Relaxed structures from a DFT study of GeH4 adsorbed on GaN(0001), with OH on three in four of the top Ga atoms and H2O on the rest

They can include metastable forms and reference structures, such as a clean host or a free molecule. Learned potentials proposed many of the starting structures, and made any amorphous part.

A slab (Ga48GeH28N48O12), relaxed in r2SCAN+rVV10 with the first 57 atoms held:
137
Lattice="11.0056 0 0 -5.5028 9.5311 0 0 0 29" pbc="T T F"
H 1.828 0.011 5
H -0.904 1.588 5.001
H 1.827 3.166 5.001
H 7.331 3.188 5
H 4.599 4.765 5.001
H 7.33 6.343 5
H 1.828 6.365 5.001
H -0.904 7.942 5.001
H 1.827 9.52 5.001
N 7.339 0.003 6.021
N 4.586 1.588 5.954
N 10.085 1.588 6.021
N 1.836 3.18 6.021
N 7.339 3.174 6.02
N -0.917 4.766 5.954
N 4.582 4.765 6.021
N -3.667 6.357 6.02
N 1.836 6.351 6.021
N -0.921 7.942 6.021
N 4.586 7.942 5.954
N -3.667 9.528 6.02
Ga 3.708 0.068 6.604
Ga 0.917 1.588 6.64
Ga 6.341 1.589 6.604
Ga 3.708 3.109 6.604
Ga -1.795 3.245 6.604
Ga 0.839 4.766 6.604
Ga 6.42 4.765 6.64
Ga -1.795 6.286 6.604
Ga 3.708 6.422 6.604
Ga 0.917 7.942 6.64
Ga 6.342 7.943 6.604
Ga 3.708 9.463 6.603
N 3.668 0 8.56
N 9.171 0 8.56
N 0.917 1.589 8.56
N 6.42 1.589 8.56
N -1.834 3.177 8.56
N 3.668 3.177 8.56
N 0.917 4.766 8.56
N 6.42 4.766 8.56
N -1.834 6.354 8.56
N 3.668 6.354 8.56
N -4.586 7.943 8.56
N 0.917 7.943 8.56
Ga 1.834 0 9.198
Ga 7.337 0 9.198
Ga -0.917 1.589 9.198
Ga 4.586 1.589 9.198
Ga 1.834 3.177 9.198
Ga 7.337 3.177 9.198
Ga -0.917 4.766 9.198
Ga 4.586 4.766 9.198
Ga -3.668 6.354 9.198
Ga 1.834 6.354 9.198
Ga -0.917 7.943 9.198
Ga 4.586 7.943 9.198
N -0.913 1.602 11.133
N 1.836 3.173 11.143
N 7.337 3.163 11.144
N -0.917 4.774 11.142
N 4.585 4.769 11.141
N 7.339 6.341 11.133
N 1.828 6.356 11.142
N -0.913 7.942 11.145
N 4.585 7.955 11.136
N -3.667 9.526 11.13
N 4.59 1.591 11.153
N 1.824 9.528 11.15
Ga 9.168 0.021 11.772
Ga 0.918 1.576 11.779
Ga 6.418 1.582 11.825
Ga -1.831 3.19 11.793
Ga 3.671 3.178 11.786
Ga 0.913 4.764 11.788
Ga 6.426 4.753 11.781
Ga -1.837 6.358 11.802
Ga 3.664 6.368 11.765
Ga -4.579 7.932 11.767
Ga 0.914 7.938 11.816
Ga -1.835 9.528 11.791
N 9.179 0.04 13.706
N 0.931 1.566 13.711
N -1.829 3.202 13.73
N 6.418 4.734 13.713
N 0.92 4.753 13.735
N -1.852 6.36 13.745
N 3.675 6.388 13.71
N 6.424 7.92 13.699
N -1.843 9.53 13.723
N 6.413 1.57 13.8
N 3.67 3.197 13.752
N 0.918 7.922 13.768
Ga 1.824 3.162 14.305
Ga 4.596 4.792 14.285
Ga 4.598 7.981 14.266
Ga -0.9 1.622 14.366
Ga 4.561 1.578 14.396
Ga 7.355 3.166 14.398
Ga -0.917 4.781 14.406
Ga 1.847 6.336 14.388
Ga 7.319 6.338 14.377
Ga -0.935 7.946 14.398
Ga -3.668 9.507 14.372
Ga 1.857 9.505 14.406
O 4.229 1.659 16.212
O -0.624 1.794 16.173
O 1.891 2.86 16.224
O 7.612 3.324 16.217
O -0.695 5.085 16.202
O 4.569 5.065 16.203
O 2.18 6.099 16.188
O 6.976 6.206 16.192
O -1.005 8.184 16.214
O 4.67 8.227 16.188
O -3.954 9.365 16.193
O 2.248 9.376 16.203
H 2.723 2.304 16.408
H 3.686 5.522 16.412
H 5.368 5.641 16.409
H 3.849 8.749 16.43
H 5.529 8.734 16.39
H 1.064 2.363 16.471
H 7.364 5.363 16.486
H 4.292 0.767 16.589
H 9.57 2.095 16.605
H 1.432 5.646 16.607
H -3.296 8.766 16.577
H 6.933 2.877 16.735
H -1.253 4.514 16.741
H -0.961 7.322 16.652
H 1.567 8.892 16.686
H -2.624 7.774 18.561
H 7.67 5.421 18.937
H 5.966 7.236 18.861
Ge -3.624 6.877 19.276
H -3.471 7.068 20.781

A slab (Ga48GeH28N48O12), relaxed in r2SCAN+rVV10 with the first 57 atoms held:
137
Lattice="11.0056 0 0 -5.5028 9.5311 0 0 0 29" pbc="T T F"
H 1.828 0.011 5
H -0.904 1.588 5.001
H 1.827 3.166 5.001
H 7.331 3.188 5
H 4.599 4.765 5.001
H 7.33 6.343 5
H 1.828 6.365 5.001
H -0.904 7.942 5.001
H 1.827 9.52 5.001
N 7.339 0.003 6.021
N 4.586 1.588 5.954
N 10.085 1.588 6.021
N 1.836 3.18 6.021
N 7.339 3.174 6.02
N -0.917 4.766 5.954
N 4.582 4.765 6.021
N -3.667 6.357 6.02
N 1.836 6.351 6.021
N -0.921 7.942 6.021
N 4.586 7.942 5.954
N -3.667 9.528 6.02
Ga 3.708 0.068 6.604
Ga 0.917 1.588 6.64
Ga 6.341 1.589 6.604
Ga 3.708 3.109 6.604
Ga -1.795 3.245 6.604
Ga 0.839 4.766 6.604
Ga 6.42 4.765 6.64
Ga -1.795 6.286 6.604
Ga 3.708 6.422 6.604
Ga 0.917 7.942 6.64
Ga 6.342 7.943 6.604
Ga 3.708 9.463 6.603
N 3.668 0 8.56
N 9.171 0 8.56
N 0.917 1.589 8.56
N 6.42 1.589 8.56
N -1.834 3.177 8.56
N 3.668 3.177 8.56
N 0.917 4.766 8.56
N 6.42 4.766 8.56
N -1.834 6.354 8.56
N 3.668 6.354 8.56
N -4.586 7.943 8.56
N 0.917 7.943 8.56
Ga 1.834 0 9.198
Ga 7.337 0 9.198
Ga -0.917 1.589 9.198
Ga 4.586 1.589 9.198
Ga 1.834 3.177 9.198
Ga 7.337 3.177 9.198
Ga -0.917 4.766 9.198
Ga 4.586 4.766 9.198
Ga -3.668 6.354 9.198
Ga 1.834 6.354 9.198
Ga -0.917 7.943 9.198
Ga 4.586 7.943 9.198
N -0.913 1.603 11.133
N 1.836 3.173 11.144
N 7.335 3.163 11.143
N -0.916 4.775 11.142
N 4.587 4.77 11.142
N 7.34 6.341 11.134
N 1.828 6.355 11.142
N -0.912 7.943 11.145
N 4.585 7.955 11.136
N -3.668 9.526 11.132
N 1.825 9.526 11.148
N 4.588 1.591 11.152
Ga 9.168 0.022 11.772
Ga 0.918 1.577 11.78
Ga 6.418 1.58 11.82
Ga -1.833 3.191 11.792
Ga 3.672 3.179 11.785
Ga 0.914 4.763 11.79
Ga 6.428 4.753 11.782
Ga -1.835 6.358 11.802
Ga 3.665 6.368 11.765
Ga -4.579 7.932 11.768
Ga 0.915 7.938 11.817
Ga -1.836 9.528 11.791
N 9.179 0.042 13.706
N 0.928 1.569 13.713
N -1.834 3.205 13.726
N 6.423 4.737 13.716
N 0.921 4.751 13.739
N -1.848 6.362 13.746
N 3.676 6.387 13.71
N 6.424 7.919 13.701
N -1.846 9.53 13.726
N 6.41 1.564 13.787
N 3.674 3.198 13.753
N 0.918 7.921 13.768
Ga 1.827 3.161 14.305
Ga 4.601 4.793 14.285
Ga 4.597 7.981 14.266
Ga -0.905 1.627 14.364
Ga 4.564 1.577 14.389
Ga 7.351 3.16 14.399
Ga -0.922 4.781 14.404
Ga 1.848 6.335 14.392
Ga 7.325 6.337 14.379
Ga -0.933 7.948 14.4
Ga -3.673 9.508 14.373
Ga 1.856 9.506 14.403
O 4.244 1.66 16.211
O -0.652 1.85 16.169
O 1.924 2.851 16.227
O 7.558 3.212 16.218
O -0.778 5.123 16.202
O 4.634 5.07 16.201
O 2.205 6.114 16.187
O 6.98 6.263 16.198
O -1.009 8.172 16.218
O 4.655 8.237 16.187
O -3.97 9.392 16.195
O 2.245 9.367 16.201
H 2.775 2.308 16.396
H 3.776 5.54 16.435
H 5.464 5.625 16.391
H 3.82 8.748 16.418
H 5.503 8.758 16.387
H 1.122 2.332 16.489
H 4.29 0.766 16.586
H 9.511 2.073 16.591
H 7.515 5.554 16.587
H 1.45 5.697 16.625
H -0.976 7.305 16.649
H -3.351 8.75 16.573
H 6.837 2.763 16.676
H -0.936 4.338 16.737
H 1.568 8.871 16.679
H -1.356 3.277 18.63
H 7.955 5.095 18.755
H 7.28 2.724 19.145
Ge 8.382 3.754 19.329
H 8.681 3.918 20.813

A slab (Ga48GeH28N48O12), relaxed in r2SCAN+rVV10 with the first 57 atoms held:
137
Lattice="11.0056 0 0 -5.5028 9.5311 0 0 0 29" pbc="T T F"
H 1.828 0.011 5
H -0.904 1.588 5.001
H 1.827 3.166 5.001
H 7.331 3.188 5
H 4.599 4.765 5.001
H 7.33 6.343 5
H 1.828 6.365 5.001
H -0.904 7.942 5.001
H 1.827 9.52 5.001
N 7.339 0.003 6.021
N 4.586 1.588 5.954
N 10.085 1.588 6.021
N 1.836 3.18 6.021
N 7.339 3.174 6.02
N -0.917 4.766 5.954
N 4.582 4.765 6.021
N -3.667 6.357 6.02
N 1.836 6.351 6.021
N -0.921 7.942 6.021
N 4.586 7.942 5.954
N -3.667 9.528 6.02
Ga 3.708 0.068 6.604
Ga 0.917 1.588 6.64
Ga 6.341 1.589 6.604
Ga 3.708 3.109 6.604
Ga -1.795 3.245 6.604
Ga 0.839 4.766 6.604
Ga 6.42 4.765 6.64
Ga -1.795 6.286 6.604
Ga 3.708 6.422 6.604
Ga 0.917 7.942 6.64
Ga 6.342 7.943 6.604
Ga 3.708 9.463 6.603
N 3.668 0 8.56
N 9.171 0 8.56
N 0.917 1.589 8.56
N 6.42 1.589 8.56
N -1.834 3.177 8.56
N 3.668 3.177 8.56
N 0.917 4.766 8.56
N 6.42 4.766 8.56
N -1.834 6.354 8.56
N 3.668 6.354 8.56
N -4.586 7.943 8.56
N 0.917 7.943 8.56
Ga 1.834 0 9.198
Ga 7.337 0 9.198
Ga -0.917 1.589 9.198
Ga 4.586 1.589 9.198
Ga 1.834 3.177 9.198
Ga 7.337 3.177 9.198
Ga -0.917 4.766 9.198
Ga 4.586 4.766 9.198
Ga -3.668 6.354 9.198
Ga 1.834 6.354 9.198
Ga -0.917 7.943 9.198
Ga 4.586 7.943 9.198
N -0.913 1.602 11.132
N 1.836 3.173 11.143
N 7.336 3.164 11.144
N -0.916 4.775 11.141
N 4.586 4.769 11.142
N 7.339 6.341 11.133
N 1.828 6.356 11.141
N -0.913 7.942 11.144
N 4.585 7.955 11.136
N -3.667 9.526 11.131
N 1.824 9.528 11.15
N 4.589 1.591 11.154
Ga 9.168 0.021 11.771
Ga 0.918 1.576 11.779
Ga 6.418 1.583 11.825
Ga -1.831 3.191 11.792
Ga 3.671 3.178 11.786
Ga 0.913 4.764 11.788
Ga 6.427 4.753 11.783
Ga -1.837 6.358 11.803
Ga 3.664 6.368 11.765
Ga -4.579 7.932 11.768
Ga 0.913 7.938 11.815
Ga -1.835 9.528 11.791
N 9.179 0.04 13.706
N 0.93 1.567 13.711
N -1.829 3.203 13.726
N 6.419 4.735 13.716
N 0.921 4.753 13.735
N -1.852 6.359 13.746
N 3.676 6.388 13.71
N 6.424 7.919 13.701
N -1.844 9.529 13.725
N 6.413 1.57 13.799
N 3.67 3.198 13.753
N 0.916 7.921 13.765
Ga 1.824 3.162 14.305
Ga 4.597 4.792 14.285
Ga 4.598 7.982 14.266
Ga -0.901 1.624 14.364
Ga 4.561 1.579 14.395
Ga 7.356 3.166 14.4
Ga -0.918 4.78 14.403
Ga 1.847 6.336 14.388
Ga 7.32 6.338 14.382
Ga -0.935 7.945 14.4
Ga -3.67 9.508 14.373
Ga 1.856 9.504 14.401
O 4.221 1.665 16.209
O -0.637 1.8 16.172
O 1.893 2.86 16.225
O 7.625 3.301 16.215
O -0.714 5.087 16.201
O 4.595 5.074 16.201
O 2.18 6.111 16.189
O 6.972 6.233 16.199
O -1.006 8.167 16.218
O 4.673 8.23 16.188
O 2.228 9.347 16.201
O -3.959 9.37 16.194
H 2.729 2.305 16.404
H 3.724 5.535 16.422
H 5.409 5.643 16.396
H 3.85 8.747 16.43
H 5.531 8.743 16.385
H 1.071 2.36 16.474
H 7.413 5.434 16.531
H 4.298 0.779 16.598
H 9.549 2.086 16.599
H 1.435 5.656 16.608
H -0.963 7.299 16.645
H -3.318 8.749 16.571
H 1.572 8.792 16.643
H 6.946 2.856 16.736
H -1.195 4.443 16.733
H 6.239 1.623 18.359
H 8.698 1.484 18.748
H 1.755 9.019 19.117
Ge 7.335 1.004 19.217
H 7.123 1.422 20.666

A slab (Ga48GeH28N48O12), relaxed in r2SCAN+rVV10 with the first 57 atoms held:
137
Lattice="11.0056 0 0 -5.5028 9.5311 0 0 0 29" pbc="T T F"
H 1.828 0.011 5
H -0.904 1.588 5.001
H 1.827 3.166 5.001
H 7.331 3.188 5
H 4.599 4.765 5.001
H 7.33 6.343 5
H 1.828 6.365 5.001
H -0.904 7.942 5.001
H 1.827 9.52 5.001
N 7.339 0.003 6.021
N 4.586 1.588 5.954
N 10.085 1.588 6.021
N 1.836 3.18 6.021
N 7.339 3.174 6.02
N -0.917 4.766 5.954
N 4.582 4.765 6.021
N -3.667 6.357 6.02
N 1.836 6.351 6.021
N -0.921 7.942 6.021
N 4.586 7.942 5.954
N -3.667 9.528 6.02
Ga 3.708 0.068 6.604
Ga 0.917 1.588 6.64
Ga 6.341 1.589 6.604
Ga 3.708 3.109 6.604
Ga -1.795 3.245 6.604
Ga 0.839 4.766 6.604
Ga 6.42 4.765 6.64
Ga -1.795 6.286 6.604
Ga 3.708 6.422 6.604
Ga 0.917 7.942 6.64
Ga 6.342 7.943 6.604
Ga 3.708 9.463 6.603
N 3.668 0 8.56
N 9.171 0 8.56
N 0.917 1.589 8.56
N 6.42 1.589 8.56
N -1.834 3.177 8.56
N 3.668 3.177 8.56
N 0.917 4.766 8.56
N 6.42 4.766 8.56
N -1.834 6.354 8.56
N 3.668 6.354 8.56
N -4.586 7.943 8.56
N 0.917 7.943 8.56
Ga 1.834 0 9.198
Ga 7.337 0 9.198
Ga -0.917 1.589 9.198
Ga 4.586 1.589 9.198
Ga 1.834 3.177 9.198
Ga 7.337 3.177 9.198
Ga -0.917 4.766 9.198
Ga 4.586 4.766 9.198
Ga -3.668 6.354 9.198
Ga 1.834 6.354 9.198
Ga -0.917 7.943 9.198
Ga 4.586 7.943 9.198
N -0.913 1.603 11.133
N 1.836 3.172 11.143
N 7.335 3.163 11.143
N -0.917 4.775 11.141
N 4.587 4.769 11.142
N 7.34 6.341 11.134
N 1.828 6.356 11.142
N -0.913 7.942 11.145
N 4.585 7.955 11.136
N -3.668 9.526 11.132
N 1.824 9.527 11.149
N 4.589 1.591 11.153
Ga 9.168 0.021 11.772
Ga 0.917 1.576 11.78
Ga 6.418 1.581 11.822
Ga -1.833 3.191 11.792
Ga 3.671 3.178 11.785
Ga 0.913 4.763 11.787
Ga 6.428 4.753 11.783
Ga -1.836 6.358 11.804
Ga 3.665 6.368 11.764
Ga -4.579 7.931 11.768
Ga 0.914 7.938 11.817
Ga -1.836 9.529 11.791
N 3.657 -0.001 13.724
N 9.179 0.041 13.706
N 0.927 1.568 13.714
N -1.833 3.204 13.726
N 6.421 4.736 13.716
N 0.921 4.751 13.733
N -1.849 6.36 13.748
N 3.676 6.388 13.71
N 6.425 7.918 13.702
N 6.412 1.567 13.793
N 3.672 3.198 13.752
N 0.916 7.922 13.769
Ga 1.826 3.161 14.304
Ga 4.598 4.793 14.284
Ga 4.598 7.982 14.265
Ga -0.905 1.626 14.366
Ga 4.563 1.578 14.39
Ga 7.353 3.163 14.402
Ga -0.919 4.779 14.403
Ga 1.848 6.334 14.385
Ga 7.323 6.336 14.382
Ga -0.935 7.948 14.399
Ga -3.672 9.508 14.372
Ga 1.857 9.506 14.404
O 4.239 1.66 16.211
O -0.66 1.837 16.174
O 1.922 2.852 16.225
O 7.589 3.253 16.22
O -0.737 5.102 16.202
O 4.623 5.067 16.201
O 2.178 6.086 16.182
O 6.976 6.241 16.201
O -1.024 8.188 16.215
O 4.664 8.235 16.186
O -3.966 9.385 16.194
O 2.254 9.373 16.199
H 2.772 2.307 16.395
H 3.76 5.525 16.437
H 5.447 5.63 16.392
H 3.835 8.749 16.423
H 5.519 8.75 16.385
H 1.119 2.338 16.491
H 4.289 0.765 16.584
H 9.498 2.056 16.588
H 7.471 5.486 16.558
H 1.42 5.632 16.583
H -3.331 8.759 16.574
H 6.875 2.827 16.707
H -1.008 4.344 16.731
H -0.956 7.333 16.663
H 1.572 8.905 16.697
H 0.875 7.839 18.5
H 3.324 7.494 18.786
H 1.747 5.59 19.086
Ge 1.947 7.086 19.279
H 1.807 7.425 20.757
